Computed values

r2SCAN molecular dynamics predicts that the recoil ejection of Hf from the surface of reconstructed clean monoclinic HfO2(001) after replacing O with S at a density of 0.9 per nm² (kick along the outward normal to the Hf atom, which has 5 Hf-O and 1 Hf-S bonds to the surface and lies 0.88 Å below the highest atom, 1.06 nm² cell at 0 K, one trajectory after a recoil of 15.38 eV, the departing fragment being the kicked atoms with any ligands that hung on them, less any that have broken away) (remark: may be off, as the trajectory didn't conserve energy well) has a rise of the departing fragment at 131.11 fs of 3.52 Å, a rise of the departing fragment at 172.74 fs of 4.02 Å, a rise of the departing fragment at 219.7 fs of 4.51 Å and a rise of the departing fragment at 269.36 fs of 5.02 Å.
r2SCAN molecular dynamics predicts that the recoil ejection of Br from the surface of Br/Al(111) at a coverage of 3.6 atoms/nm² (kick along the outward normal to the Br atom, which has 1 Br-Al bond to the surface and is outermost, 0.83 nm² cell at 0 K, one trajectory after a recoil of 3.5 eV, the departing fragment being the kicked atoms with any ligands that hung on them, less any that have broken away) has a rise of the departing fragment at 21.15 fs of 0.59 Å, a rise of the departing fragment at 39.6 fs of 1.03 Å, a rise of the departing fragment at 66.87 fs of 1.55 Å, a rise of the departing fragment at 107.4 fs of 2.01 Å, a rise of the departing fragment at 150.17 fs of 2.52 Å and a rise of the departing fragment at 193.02 fs of 3.01 Å.
r2SCAN molecular dynamics predicts that the recoil ejection of H from the surface of free-OH-terminated a-SiO2, reconstructed, then dosed with HF at 5.5 nm⁻² (kick along the outward normal to the H atom and not to its ligands, which has 1 H-F bond to the surface or its ligands and lies 2.42 Å below the highest atom, 1.45 nm² cell at 0 K, one trajectory after a recoil of 6.378 eV, the departing fragment being the kicked atoms with any ligands that hung on them, less any that have broken away) (remark: a learned potential made the glass) has a rise of the departing fragment at 35.71 fs of 0.50 Å.
r2SCAN molecular dynamics gives the recoil ejection of CuH from the surface of H/Cu(111) at a coverage of 6.1 atoms/nm² (kick along the outward normal to the group CuH as a whole with ligands that it shared with its neighbours, which has 9 Cu-Cu, 1 Cu-H and 2 H-Cu bonds to the surface and whose Cu lies 0.94 Å below the highest atom, 0.66 nm² cell at 0 K, one trajectory after a recoil of 5.365 eV, the departing fragment being the kicked atoms with any ligands that hung on them, less any that have broken away) a rise of the departing fragment at 13.99 fs of 0.55 Å, a rise of the departing fragment at 27.11 fs of 1.04 Å, a rise of the departing fragment at 40.22 fs of 1.52 Å, a rise of the departing fragment at 55.62 fs of 2.01 Å, a rise of the departing fragment at 75.42 fs of 2.53 Å and a rise of the departing fragment at 99.62 fs of 3.02 Å.
r2SCAN molecular dynamics predicts that the recoil ejection of MoH from the surface of H/Mo(110) at a coverage of 21.5 atoms/nm² (kick along the outward normal to the group MoH as a whole with ligands that it shared with its neighbours, which has 10 Mo-Mo, 3 Mo-H and 1 H-Mo bonds to the surface and whose Mo lies 1.17 Å below the highest atom, 0.84 nm² cell at 0 K, one trajectory after a recoil of 10.29 eV, the departing fragment being the kicked atoms with any ligands that hung on them, less any that have broken away) has a rise of the departing fragment at 13.2 fs of 0.58 Å, a rise of the departing fragment at 23.99 fs of 1.02 Å, a rise of the departing fragment at 36.86 fs of 1.51 Å, a rise of the departing fragment at 52.11 fs of 2.05 Å, a rise of the departing fragment at 67.51 fs of 2.53 Å and a rise of the departing fragment at 87.31 fs of 3.04 Å.
r2SCAN molecular dynamics predicts that the recoil ejection of WH from the surface of initially bare W(110), then modified (added H: 14.2 per nm²) (kick along the outward normal to the group WH as a whole with ligands that it shared with its neighbours, which has 10 W-W, 2 W-H and 2 H-W bonds to the surface and whose W lies 1.10 Å below the highest atom, 0.85 nm² cell at 0 K, one trajectory after a recoil of 11.74 eV, the departing fragment being the kicked atoms with any ligands that hung on them, less any that have broken away) has a rise of the departing fragment at 16.19 fs of 0.55 Å, a rise of the departing fragment at 31.59 fs of 1.03 Å, a rise of the departing fragment at 48.69 fs of 1.51 Å, a rise of the departing fragment at 70.22 fs of 2.04 Å, a rise of the departing fragment at 94.42 fs of 2.53 Å and a rise of the departing fragment at 125.22 fs of 3.02 Å.